First-principles data

GaAs (space group F-43m), Bi on As's site at the As core of the 30° Shockley partial, Burgers vector 1/6⟨112⟩, line along ⟨110⟩, glide plane (111), core structure: glide set, with its core atoms paired along the line, one defect per 16.0 Å of line | r2SCAN (remark: this method missed its lab check in Si) | binding energy to the dislocation (positive if they attract, Fermi level 0.1 eV above the valence band) 0.39 eV | binding energy to the dislocation (positive if they attract, Fermi level 0.65 eV above the valence band) 0.48 eV
cubic Si (space group Fd$\bar{3}$m, cubic), substitutional Nb on the Si site at the 90° Shockley partial dislocation, Burgers vector 1/6⟨112⟩, line along ⟨110⟩, glide plane (111), core structure: glide set, with the single-period reconstruction, one defect per 15.4 Å of line | HSE06 on r²SCAN geometries (remark: the same calculation in r2SCAN missed its lab check) | binding energy to the dislocation (positive if they attract, Fermi level 0.1 eV above the valence band) 1.81 eV | binding energy to the dislocation (positive if they attract, Fermi level 0.98 eV above the valence band) 1.94 eV
cubic Ge (space group Fd$\bar{3}$m, cubic), Fe substituting for Ge at the Lomer dislocation, Burgers vector 1/2⟨110⟩, line along ⟨110⟩, glide plane (001), core structure: 5/7 ring, one defect per 16.1 Å of line | HSE06 on r²SCAN geometries (remark: the same calculation in r2SCAN missed its lab check in Si; a lower bound; may be much too strong, as the cell's other dislocations add to the shear; an electronic state is unsure; the crystal between the cell's cores is strongly sheared) | binding energy to the dislocation (positive if they attract, Fermi level 12% of the way up the gap, charge -2 at the core and -1 in the bulk) 0.92 eV
cubic SiC (space group F$\bar{4}$3m, cubic), substitutional V on the Si site at the Si core of a Lomer dislocation, Burgers vector 1/2⟨110⟩, line along ⟨110⟩, glide plane (001), core structure: 5/7 ring, one defect per 12.3 Å of line | r2SCAN (remark: this method missed its lab check in Si; the crystal between the cell's cores is strongly sheared) | binding energy to the dislocation (positive if they attract, Fermi level 0.34 eV above the valence band) 0.67 eV | binding energy to the dislocation (positive if they attract, Fermi level 1.66 eV above the valence band) 1.17 eV
cubic GaP (space group F$\bar{4}$3m, cubic), S_P at the P core of the Lomer edge dislocation, Burgers vector 1/2⟨110⟩, line along ⟨110⟩, glide plane (001), core structure: 5/7 ring, one defect per 15.4 Å of line | HSE06 on r²SCAN geometries (remark: the same calculation in r2SCAN missed its lab check in Si; may be much too strong, as the cell's other dislocations add to the shear; includes the potential of a charged line, which depends on the cell; the crystal between the cell's cores is strongly sheared) | binding energy to the dislocation (positive if they attract, charge +1) 0.10 eV
cubic GaSb (space group F$\bar{4}$3m, cubic), interstitial hydrogen at the 30° Shockley partial with an gallium core, Burgers vector 1/6⟨112⟩, line along ⟨110⟩, glide plane (111), core structure: glide set, with its core atoms paired along the line, one defect per 17.3 Å of line | HSE06 on r²SCAN geometries (remark: the same calculation in r2SCAN missed its lab check in Si; includes the potential of a charged line, which depends on the cell; an electronic state is unsure) | binding energy to the dislocation (positive if they attract, charge +1) 1.33 eV
cubic ZnS (space group F$\bar{4}$3m, cubic), Cu_Zn at the perfect screw dislocation, Burgers vector 1/2⟨110⟩, line along ⟨110⟩, core structure: shuffle set, in the middle of a six-membered ring, one defect per 15.2 Å of line | r2SCAN (remark: this method missed its lab check in Si) | binding energy to the dislocation (positive if they attract, charge -1) 0.27 eV | binding energy to the dislocation (positive if they attract, charge 0) 0.47 eV
cubic CdTe (space group F$\bar{4}$3m, cubic), vacant Cd site at the Cd-core 30° Shockley partial dislocation, Burgers vector 1/6⟨112⟩, line along ⟨110⟩, glide plane (111), core structure: glide set, unreconstructed, one defect per 18.5 Å of line | r2SCAN (remark: this method missed its lab check in Si; includes the potential of a charged line, which depends on the cell) | binding energy to the dislocation (positive if they attract, Fermi level 0.36 eV above the valence band) 1.33 eV | binding energy to the dislocation (positive if they attract, Fermi level 1.12 eV above the valence band) 1.33 eV
InP (space group F-43m), Ge on In's site at the In core of the perfect 60° dislocation, Burgers vector 1/2⟨110⟩, line along ⟨110⟩, glide plane (111), core structure: glide set, with a 5/7 ring and a single period, one defect per 16.7 Å of line | dielectric-dependent r²SCAN hybrid on r²SCAN geometries (remark: the same calculation in r2SCAN missed its lab check in Si; includes the potential of a charged line, which depends on the cell) | binding energy to the dislocation (positive if they attract, charge +1) 0.51 eV
hexagonal AlN (space group P6$_{3}$mc, hexagonal), substitutional H on the N site at a pure-edge threading dislocation (b = a), Burgers vector 1/3⟨11-20⟩, line along [0001], glide plane (1-100), core structure: 4 ring, one defect per 10.0 Å of line | HSE06 on r²SCAN geometries (remark: the same calculation in r2SCAN missed its lab check in Si; the clean core has a lower form, which was corrected for; the core shifts or is rebuilt, so it depends on the defects' spacing) | binding energy to the dislocation (positive if they attract, Fermi level 0.5 eV above the valence band) 3.28 eV | binding energy to the dislocation (positive if they attract, Fermi level 3.72 eV above the valence band) 4.75 eV
cubic Ta (space group Im$\bar{3}$m, cubic), Ta-site Sc impurity at the screw dislocation (b = 1/2⟨111⟩), 1/2⟨111⟩ dislocation, line along ⟨111⟩, one defect every 8.5 Å along the dislocation | r²SCAN on PBEsol geometries (remark: this method missed its lab check) | binding energy to the dislocation (positive if they attract) 0.24 eV